Computed values

With r2SCAN+U, we obtain for trigonal La7Ti4OsO21 (No. 158) a formation energy of -3.5 eV atom⁻¹.

Calculations on the (101) facet of tetragonal TiO2 (No. 122) with r²SCAN (remark: perhaps lowered by a distortion) yield a specific surface energy of 1.3 J/m2. Experimentally, TiO2 (rutile, P42/mnm) has a mean surface energy of 2.2 J/m² (surface enthalpy).

With r²SCAN, we obtain for tetragonal La4YTi4N10 (No. 139) a crystal density of 6.03 g/cm³, an E_compound − E_competing phases of 26 meV atom⁻¹, a crystal binding energy relative to isolated atoms of 6.27 eV atom⁻¹ and a total DOS at the Fermi energy of 0.22 per eV per atom.

With r²SCAN, we obtain for hexagonal Zn2TiMoN4 (No. 194) a formation energy of -0.6 eV atom⁻¹.

Calculations on the (210) facet of monoclinic FePd (No. 11) with r²SCAN yield an E_vac − E_F of 4.6 eV.

Calculations on cubic CsPbBSe3 (No. 198) with r2SCAN+rVV10 yield a formation energy of -0.7 eV atom⁻¹.

Calculations on tetragonal Cu2CdO2 (No. 141) with r2SCAN+U+rVV10 yield a crystal density of 7.24 g/cm³ and an E_compound − E_competing phases of 77 meV atom⁻¹.

Calculations on tetragonal TaNbIr6 (No. 123) with r²SCAN yield a bulk modulus K of 346 GPa.

With r2SCAN+U, we obtain for cubic SrCu3O4 (No. 223) a theoretical band-gap energy of 0.8 eV.

With r²SCAN, we obtain for GaBN2 (P21) a crystal density of 4.58 g/cm³, an E_compound − E_competing phases of 62 meV atom⁻¹ and a crystal binding energy relative to isolated atoms of 5.61 eV atom⁻¹.

With r2SCAN+rVV10, we obtain for orthorhombic Ni2ZrCN4 (No. 25) a formation energy of -0.4 eV atom⁻¹.

Calculations on SrCuZnF7 (P21/c) with r²SCAN yield a maximum local magnetic moment of 1.20 Bohr magnetons, a μ_0M_s of 0.00 T and a magnetic energy difference ΔE = E_other − E_FM (lowest-energy other order) of -4.1 meV per magnetic atom.

Calculations on monoclinic LaRuF7 (No. 14) with r2SCAN+rVV10 yield a crystal density of 4.52 g/cm³, an E_compound − E_competing phases of 8 meV atom⁻¹ and a crystal binding energy relative to isolated atoms of 5.00 eV atom⁻¹.

Calculations on rhombohedral Mo4TcO14 (No. 166) with r2SCAN+U yield a crystal density of 4.18 g/cm³, an E_compound − E_competing phases of 15 meV atom⁻¹ and a total DOS at the Fermi energy of 0.06 per eV per atom.

With r2SCAN+rVV10, we obtain for orthorhombic ScSbS3 (No. 62) a volume per atom of 22 A^3/atom.

With r2SCAN+D4, we obtain for rhombohedral CdC2Br2 (No. 166) a magnetic moment of 0.0 μ_B/atom.

Calculations on the (112) facet of tetragonal PbHf3O8 (No. 111) with r²SCAN yield a specific surface energy of 1.2 J/m2.

With r²SCAN, we obtain for orthorhombic Ga2RuO6 (No. 26) a magnetic moment of 0.0 μ_B/atom.

Calculations on monoclinic Y3S5 (No. 3) with r2SCAN+rVV10 yield a magnetic moment of 0.0 μ_B/atom.

With r²SCAN, we obtain for triclinic GaNb3N6 (No. 1) a formation energy of -0.9 eV atom⁻¹.

Calculations on triclinic YNbPd2Se5 (No. 1) with r2SCAN+rVV10 yield a maximum local magnetic moment of 0.19 Bohr magnetons, a μ_0M_s of 0.01 T and an absolute value of the spin polarization at E_F of 16 %.

With r2SCAN+U+rVV10, we obtain for rhombohedral Co2B6O9F3(NO3) (No. 148) (remark: the magnetic order is undecided) a maximum local magnetic moment of 2.65 Bohr magnetons, a μ_0M_s of 0.32 T and a magnetic energy difference ΔE = E_other − E_FM (lowest-energy other order) of 0.0 meV per magnetic atom.

With r²SCAN, we obtain for tetragonal P2SeS4 (No. 82) a G of 9 GPa and an E-modulus of 22 GPa.

With r2SCAN+U, we obtain for K2Fe3O4 (Ibam) a G of 18 GPa and an E-modulus of 48 GPa.

With r²SCAN, we obtain for elpasolite K2LiAlH6 (remark: the crystal is unstable) a ΔE for H2 release of 1.01 eV per molecule.

With r²SCAN, we obtain for monoclinic Co7Ge3 (No. 12) a crystal density of 9.09 g/cm³, an E_compound − E_competing phases of 75 meV atom⁻¹, a crystal binding energy relative to isolated atoms of 4.46 eV atom⁻¹ and a total DOS at the Fermi energy of 0.51 per eV per atom.

With r²SCAN, we obtain for W3O5 (P-1) a crystal density of 10.45 g/cm³, an E_compound − E_competing phases of 125 meV atom⁻¹, a crystal binding energy relative to isolated atoms of 6.61 eV atom⁻¹ and a total DOS at the Fermi energy of 0.18 per eV per atom.

With r2SCAN+rVV10, we obtain for half-Heusler LuPtSb (No. 216) a bulk modulus K of 120 GPa.

Calculations on enargite-type Cu3PS4 with HSE06 yield a theoretical band-gap energy of 2.2 eV.

With r²SCAN, we obtain for ReSi2O6 (P-31m) a theoretical band-gap energy of 1.5 eV.

Calculations on hexagonal GeSi2N4 (No. 176) with r²SCAN yield a magnetic moment of 0.0 μ_B/atom.

With r²SCAN, we obtain for Na4Sn2OsVO12 (P-1) a bulk modulus K of 138 GPa.